{"formula": "Sc₃As₂Te", "sg": "I4/mmm, No. 139", "xc": "r²SCAN", "critical temperature for superconductivity with Coulomb parameter μ* = 0.10 [K]": 0.00, "critical temperature for superconductivity with Coulomb parameter μ* = 0.16 [K]": 0.00}
{"formula": "SrVTeO₆", "sg": "P3̄1c, No. 163", "case": "at 600 K", "xc": "r²SCAN", "100 × F_cubic/F_harmonic at classical thermal displacements": 21, "percentage contribution of four-phonon processes to the scattering of heat-carrying phonons": 8, "coherence contribution to lattice thermal conductivity in percent": 27}
{"formula": "Ca₂GaGeN", "sg": "P2₁/m, No. 11", "case": "conduction-band electrons", "xc": "r²SCAN + spin-orbit coupling", "remark": "The undoped crystal's own electrons and holes change the coefficient by 10 μV/K or more up to 10¹⁹ per cm³ at 300 K, up to 10²⁰ at 600 K and up to 10²⁰ at 900 K, and the second set's often at heavier doping and lower temperature too. Those values, of which some even have their sign reversed, hang on the gap, and on giving electrons and holes the same relaxation time. r2SCAN usually makes a gap too narrow. HSE06 gives these bands a gap of 0.42 eV", "max. power factor/τ (T = 300 K) [×10¹⁰ W/(m K² s)]": 13, "max. power factor/τ (T = 600 K) [×10¹⁰ W/(m K² s)]": 28, "max. power factor/τ (T = 900 K) [×10¹⁰ W/(m K² s)]": 39}
{"formula": "ZnBe₃Se₄", "sg": "P4̄3m, No. 215", "xc": "r²SCAN", "single-axis rms displacement u_rms (Zn, 0 K) [Å]": 0.045, "single-axis rms displacement u_rms (Be, 0 K) [Å]": 0.069, "single-axis rms displacement u_rms (Se, 0 K) [Å]": 0.039}
{"formula": "MgHfWO₆", "sg": "P4₂nm, No. 102", "xc": "r²SCAN", "single-axis rms displacement u_rms (Mg, 298 K) [Å]": 0.074, "single-axis rms displacement u_rms (Hf, 298 K) [Å]": 0.069, "single-axis rms displacement u_rms (W, 298 K) [Å]": 0.059, "single-axis rms displacement u_rms (O, 298 K) [Å]": 0.075}
{"formula": "ZnIn₂Te₂S₂", "sg": "P1, No. 1", "xc": "r²SCAN and r²SCAN+rVV10", "largest linear electro-optic coefficient [pm/V]": 6.73, "largest product of the cubed refractive index and the Pockels coefficient [pm/V]": 142, "maximum electro-optic figure of merit n³r/ε (ε along the field) [pm/V]": 13.2}
{"formula": "Ca₃Cu₂Zn₂P₄", "sg": "P3̄m1, No. 164", "case": "p-type conduction", "xc": "HSE06 + spin-orbit coupling", "thermopower at 900 K for a doping level of 1e+18 cm⁻³ [uV/K]": 244, "thermopower at 900 K for a doping level of 1e+19 cm⁻³ [uV/K]": 336, "thermopower at 900 K for a doping level of 1e+20 cm⁻³ [uV/K]": 164}
{"formula": "cubic SrCl₂", "xc": "r²SCAN+rVV10", "mean on-site force constant Φ_ii of Sr [N/m]": 70, "mean on-site force constant Φ_ii of Cl [N/m]": 54}